Within r²SCAN, Ga2Ti2O7 (gallium titanium oxide) [C2/c] is found to have a density of 4.24 g/cm³, an energy above competing phases of 72 meV/atom and a cohesive energy of 5.87 eV/atom.
Within r²SCAN+rVV10, Ac2GdKO4I2 [P4/mmm] is found to have a density of 6.61 g/cm³, an energy above competing phases of 84 meV/atom and a cohesive energy of 5.74 eV/atom.
Ba4Fe3V(SO4)8 [P-1] was studied in r²SCAN+U, where its density equals 3.89 g/cm³.
Nd7ThRu8O24 [Pm] was studied in r²SCAN, where its density equals 8.26 g/cm³, its energy above competing phases equals 76 meV/atom and its states at Fermi level equals 0.34 per eV per atom.